Computed values

Crystal	Case	Method	Remark	Activation barrier from the adsorbed reactant [eV]
elementary step cyclo-C5* → CCCCC* on the Ru(0001) surface	ring-C5: a ring of bare carbon atoms	rev-vdW-DF2	this method missed its lab check	0.35
elementary step CH₃CHC(C)O* + * → CH₂CHC(C)O* + H* on Mo(321)	-	optB88-vdW//rev-vdW-DF2	the same calculation in rev-vdW-DF2 missed its lab check	0.45